Simulation summary

[transition-state theory on HSE06-D3(BJ)//r²SCAN+rVV10 with a ωB97M-V cluster correction] a-SiO2 (4.1 OH/nm²), etch step (*O)2Si(OH)2 + H2O(g) → (*O)Si(OH)3 + *OH (H2O breaking the Si-O back bond, with a neighbouring group of the surface as the proton's relay; once the site has reacted with 1 H2O), four-coordinate Si site, Si-O = 1.62/1.63/1.63/1.64 Å in the initial state, 1.64 Å bond dissociates, 1.45 nm² periodic cell (remark: r2SCAN+rVV10 missed its lab check on barriers; one patch of a glass that a learned potential made; one site of one small amorphous model; the surface is metastable, as it has a lower form): log10 of the reaction rate per free site in s⁻¹ from the gas phase at 1 Torr and 250 °C = -13.1, log10 of the reaction rate per free site in s⁻¹ from the gas phase at 1 Torr and 600 °C = -6.7, log10 of the rate constant in s⁻¹ for reaction from the adsorbed state at 25 °C = -25.1, log10 of the rate constant in s⁻¹ for reaction from the adsorbed state at 250 °C = -8.6, log10 of the rate constant in s⁻¹ for reaction from the adsorbed state at 600 °C = 0.1
[CCSD(T)//PBE0-D3(BJ)] gas-phase reaction Sn(allyl)2 → Sn(allyl) + allyl (remark: not checked against measurements; the program warned about an electronic state): bond-breaking enthalpy at 298 K = 183.8 kJ/mol
[r²SCAN+rVV10] monolayer MoSe2, etch step Cl2(g) → Cl (held as an anion, near the surface but with no covalent bond to it) + Cl (on 1 Se) (Cl2 breaking its Cl-Cl bond), A = 1.51 nm² per surface cell: transition-state Bader charge of the reacting Se atom = -0.42 e
[HSE06 on r²SCAN geometries] amorphous InGaZnO_x (In/Ga/Zn molar ratio 1/1/4), Zn atom (bonded to 4 O; 3.53 Å from the defect) at an O vacancy holding one H (charge -1; as H on metal; the missing O was bonded to 4 Zn; nearest metals Zn at 1.9 Å, Zn at 2.1 Å, Zn at 2.1 Å, Zn at 2.8 Å and Zn at 3.0 Å) (remark: such values missed their lab check; a learned potential made the glass; it may ionize in a larger cell; metals trap two of the electrons, and in HSE06 such forms are almost never as stable as charge +1): ⁶⁷Zn C_Q = 27.1 MHz
[harmonic transition-state theory on optB88-vdW//rev-vdW-DF2] reaction Ti(CH3CH(CH3)OH)(CH3CH(CH3)O)2(NH2)* → Ti(CH3CH(CH3)O)2(NH2)* + CH3CH(CH3)OH* on N/Ti-terminated TiN(100) (remark: the same calculation in rev-vdW-DF2 missed its lab check on barriers): log10 kf(200 °C) in s⁻¹ = 7.9, log10 kf(300 °C) in s⁻¹ = 8.9, log10 kf(400 °C) in s⁻¹ = 9.6, log10(k_rev/s⁻¹) at 300 °C, per site at unit coverages = 11.4
[HSE06 at r²SCAN's lattice] AlN (aluminum nitride), vacancy–Si complex (V_Al–Si_Al), charge -1, C1 symmetry, local vibrational mode: the only one, mainly a stretch of N-Si: harmonic vibrational wavenumber = 982 cm-1
[r²SCAN+rVV10] polar orthorhombic ZrO2 (space group Pca2₁), (111)-oriented film under -1% epitaxial (biaxial) strain, coherent polarization switching through the tetragonal phase (remark: this method missed its lab check; real films switch at far lower fields): ideal coercive field from the steepest point of the switching energy profile, forward = 10.6 MV/cm, intrinsic switching field from the maximum slope of the energy path, backward = 10.5 MV/cm
[DFT-r2SCAN] amorphous indium gallium oxide with an atomic In:Ga ratio of 2:1, Ga atom (bonded to 5 O; 2.50 Å from the defect) at interstitial H (charge -1; as a hydroxyl; nearest metals In at 2.5 Å, Ga at 2.5 Å, In at 2.6 Å, In at 2.6 Å and In at 2.9 Å) (remark: such values missed their lab check; a learned potential made the glass; it may ionize in a larger cell; metals trap two of the electrons, and in HSE06 such forms are almost never as stable as charge +1; includes a lasting rearrangement of the glass): ⁷¹Ga C_Q = 20.2 MHz, EFG tensor asymmetry = 0.28
[DFT-r2SCAN] 4H-silicon carbide, C–P complex (C_i–P_C), 4H polytype, charge +1, C1 symmetry, local vibrational mode: the highest of 2, mainly a stretch of C-C: harmonic vibrational wavenumber = 1204 cm-1, vibrational frequency in the harmonic approximation with the defect's C labelled as ¹³C rather than ¹²C = 1179 cm-1, wavenumber ν̃ in the harmonic approximation (C-13 replacing one C-12 atom 1.48 Å away from the defect's C) = 1187 cm-1
[one-shot HSE06 on r²SCAN+rVV10 orbitals and geometries] freestanding HfO2 membrane with (010) faces and 2 cation layers, derived from the centrosymmetric Pbcn polymorph, indexing cell: 4.9 × 5.7 × 5.2 Å, adsorbates: none (remark: not checked against measurements; the k-mesh can miss a band edge): electron affinity measured from the bulk EC to the mean of the two surface vacuum levels = 2.02 eV
[DD-r²SCAN] InGaZnO4 (P2/m), Li on Zn's site next to Sn on Ga's site, with its cations ordered, in its lowest form at each charge (remark: not checked against measurements): trace of the relaxation volume tensor for q = +1, EF at the VBM = 8.5 Å³, relaxation volume in charge state +1 with the Fermi level at the conduction band minimum = 12.2 Å³
[PBE0-D3(BJ)] gas-phase reaction WBr5 + NH3 → WBr4(NH2) + HBr (remark: not checked against measurements; spin-orbit coupling is treated only roughly): ΔrH(298 K) = -5.5 kJ/mol, molar reaction entropy Δ_rS_m at 298 K and 1 bar = 1 J/(mol K)
[r²SCAN-D4/SMD//B3LYP-D4] aqueous cleavage of the Si-O bond of Si(CH2NH2)(OH)2-OSiH3 (a cluster model of a low-k film or a silane's monolayer) by F⁻, plus 3 explicit H2O, etchant conc. 1 M, proceeding associatively (remark: this method missed its lab check): overall free-energy barrier ΔG‡ (25 °C, largest climb from the reactants or any earlier minimum) = 49.4 kJ/mol, log₁₀(k_TST/s⁻¹) per bond (25 °C, [etchant] = 1 M) = 4.1
[r²SCAN+rVV10//rev-vdW-DF2] reaction Sc(N(CH3)2)3(g) + 3 Al(CH3)3(g) → Al3Sc(s) + 3 CH3NCH2(g) + 3 C2H6(g) + 3 CH4(g) (remark: this method missed its lab check, putting depositions too far uphill): electronic energy change of the reaction, ΔE = -1.15 eV, reaction free energy at 200 °C with each gas at 1 bar = -3.31 eV, reaction free energy at 300 °C with each gas at 1 bar = -3.76 eV, reaction free energy at 400 °C with each gas at 1 bar = -4.20 eV
[HSE06 on r²SCAN geometries] amorphous indium gallium oxide with an atomic In:Ga ratio of 1:1, O atom (bonded to 4 In at 2.15 to 2.23 Å), defect-free, melt-quenched sample 3 (remark: such values missed their lab check; a learned potential made the glass): ¹⁷O quadrupolar coupling constant C_Q = -2.46 MHz
[one-shot HSE06 on r²SCAN+rVV10 orbitals and geometries] vacuum-separated Hf0.5Zr0.5O2 (011) slab containing 12 cation planes and constructed from the non-centrosymmetric orthorhombic structure (space group Pca2_1), P ∥ c, alt. Hf/Zr planes, 1×2 cell, 1 O²⁻ per 75 Å² relocated from (−) face to (+) face (remark: this method missed its lab check; the k-mesh can miss a band edge): ionisation potential from the bulk valence band maximum at the positively polarised face = 7.12 eV, ionisation energy I from bulk Ev at the surface with negative bound charge = 7.12 eV
[CCSD(T)//PBE0-D3(BJ)] gas-phase reaction AlEt3(NH3) → AlEt3 + NH3: bond-breaking enthalpy at 298 K = 100.1 kJ/mol
[DFT-r2SCAN] interstitial H near the interface of amorphous Al2O3 on amorphous SiO2, 2.5 Å into the amorphous Al2O3 from interface 2, bonded to 1 O at charge +1, bonded to 2 Al at charge -1 (remark: one site in one model; a metastable level in HSE06; its depth differs with its charge; the same calculation in HSE06 missed its lab check): thermodynamic charge-state transition energy (+1/0) measured from the valence band top of amorphous Al2O3 = 4.18 eV
[rev-vdW-DF2] SiCl2_ads → SiCl_ads + Cl_ads on silicon-terminated tetragonal WSi2(112) (remark: not checked against measurements): ΔEr (each adsorbed species calculated separately) = -0.26 eV
[rev-vdW-DF2] reaction Me-amd* → CH3CNCH3* + CH3N* on Ni/Si-terminated NiSi(111), Me-amd: N,N'-dimethylacetamidinate: N-C bond length in the transition state (breaking bond) = 1.89 Å, imaginary frequency of the transition state (magnitude, rigid slab) = 236 cm-1, net QTAIM charge on the adsorbate in the transition state = -2.14 e, zero-point energy correction to the forward activation energy = -0.10 eV
[DFT-r2SCAN] β-silicon nitride (P63/m), C–C complex (C_Si–C_Si), charge +1, Cs symmetry, local vibrational mode: the 3rd highest of 5, in a phonon gap (remark: its lab check passed, but had no case like this): Δω_harm (¹²C→¹³C at both defect C atoms) = -5.5 cm-1
[DFT-r2SCAN] GaN (gallium(III) nitride), Cd substituting for Ga (Cd_Ga), total spin moment of 1 μB in the 0 charge state and 0 μB in the -1 charge state (remark: from an extrapolated curve; such barriers missed their lab check, and real ones can be far lower): classical h⁺ capture barrier (CCD curve crossing, q_initial = -1) = 0.00 eV
[DFT-r2SCAN] substitutional C on the O site in the TiN(001)/m-ZrO2(010)/TiN(001) metal–insulator–metal stack, 3.1 Å from the electrode's outer plane at interface 1, in the monoclinic ZrO2, at a site bonded to 1 Ti + 2 Zr, 9.2×10¹³ per cm² (remark: one site in one model; the defect moves or rebonds away from this site; includes a wider rearrangement of the stack; another form of the defect shifts it differently; only its sign was checked against measurements): shift of the metal/oxide barrier for electrons (positive toward higher effective work function) = 0.38 eV
[ωB97X-D3(BJ)] gaseous HfEt(NMe2), name: (dimethylamido)(ethyl)hafnium: Hirshfeld charge on Hf = 0.34 e, Hirshfeld (stockholder) charge of the coordinated ethyl group = -0.20 e, Hirshfeld charge on the NMe2 ligand = -0.13 e